Relaxed structures from a DFT study of Zn2SnO4 (P4122) with Ge on 6.25% of the Sn sites (7.7×10²⁰ cm⁻³); periodic array of neutral dopants, at the undoped r2SCAN lattice

They can include metastable forms, forms that only their symmetry keeps from distorting, and reference structures, such as a clean host or a free molecule. Many lattices were held, and may come from another functional.

A doped cell (1 Ge, 64 O, 15 Sn and 32 Zn atoms), relaxed in r2SCAN on the undoped crystal's lattice:
112
Lattice="6.133 6.133 8.6148 6.133 -6.133 -8.6148 -6.133 6.133 -8.6148" pbc="T T T"
Zn 1.569 1.554 -14.041
O 1.572 -0.053 -12.882
O 2.933 -1.571 -10.852
Zn 1.378 0.003 -10.773
Sn 1.424 3.069 -10.771
O 0.056 1.565 -10.717
O 2.923 1.579 -10.686
Zn 4.582 -1.557 -9.688
Zn -1.583 4.626 -9.679
Zn 4.578 4.58 -9.69
O 1.565 0.062 -8.669
O 1.574 2.929 -8.699
O 4.568 0.062 -8.56
Zn -0.002 1.38 -8.619
Sn 3.066 1.435 -8.615
O 4.561 -3.205 -8.53
O -1.58 2.946 -8.534
O 4.559 2.929 -8.531
Zn -4.55 4.626 -7.551
Zn 1.555 4.58 -7.54
O 6.06 -4.569 -6.51
Sn 4.692 -3.065 -6.461
Zn 4.755 0.003 -6.457
O -0.055 1.563 -6.516
O 3.21 1.579 -6.543
O 6.077 1.565 -6.513
Sn -1.426 3.065 -6.461
Sn 4.709 3.069 -6.459
Zn -1.429 6.137 -6.502
Zn 4.744 6.132 -6.459
O 3.2 -1.571 -6.378
O 6.073 -1.568 -6.413
O -2.92 4.557 -6.377
O -0.071 4.583 -6.421
O 3.205 4.553 -6.375
O 6.084 4.576 -6.422
Zn 1.562 1.554 -5.381
Zn 7.693 1.556 -5.383
Zn 1.529 7.684 -5.395
O 4.552 -2.923 -4.389
O -1.566 3.205 -4.387
O 4.559 3.2 -4.384
O -1.565 6.078 -4.374
O 4.566 6.069 -4.36
Sn 3.061 -1.431 -4.308
Zn 6.128 -1.376 -4.305
O 4.561 -0.053 -4.348
O 7.7 -0.064 -4.255
Sn -3.061 4.702 -4.307
Zn 0 4.747 -4.303
Sn 3.065 4.694 -4.303
Zn 6.138 4.757 -4.31
O 1.56 6.066 -4.255
O 7.707 -2.933 -4.231
O 1.565 -0.055 -4.241
O 1.591 3.186 -4.197
O 7.714 3.21 -4.226
Zn -1.529 1.551 -3.22
Zn 4.564 1.554 -3.189
Zn -1.562 7.687 -3.234
Zn 4.572 7.689 -3.232
O 2.92 -1.576 -2.238
O 6.182 -1.557 -2.193
O 9.06 -1.58 -2.239
Zn 7.522 -0.001 -2.156
Sn 7.574 3.068 -2.154
O 0.079 4.547 -2.186
O 2.932 4.558 -2.232
O 6.193 4.565 -2.202
Zn 1.377 6.128 -2.15
Sn 1.426 9.198 -2.154
Zn 1.429 0.004 -2.113
O 0.085 1.557 -2.078
O 6.206 1.564 -2.105
O 9.073 1.579 -2.071
Sn 1.468 3.05 -2.114
O 0.055 7.696 -2.099
O 2.922 7.71 -2.071
O 2.97 1.569 -1.936
Zn 4.569 4.552 -1.071
O 7.685 0.066 -0.055
O 1.672 2.864 -0.051
O 7.705 2.928 -0.085
O 1.58 9.079 -0.081
O 1.691 0.162 -0.019
O 4.442 0.162 0.019
Zn 0.043 1.379 0.025
Ge 3.066 1.449 0
Zn 6.09 1.379 -0.025
Sn 9.199 1.432 0
O 1.567 6.19 -0.048
O 4.566 6.19 0.048
Zn 0.002 7.513 0.004
Sn 3.066 7.571 0
O 10.714 0.066 0.055
O 4.461 2.864 0.051
Zn 1.564 4.552 1.071
Zn 7.683 4.576 1.073
O 3.163 1.569 1.936
O 6.048 1.557 2.078
O 9.326 1.579 2.071
Sn 4.665 3.05 2.114
O 3.211 7.71 2.071
O 6.054 4.547 2.186
O 3.201 4.559 2.232
Zn 4.756 6.128 2.15
O 4.542 3.186 4.197
Sn 3.068 4.694 4.303
Zn 6.133 4.747 4.303
O 4.573 6.066 4.255
O 7.699 3.205 4.387
O 6.204 4.583 6.421
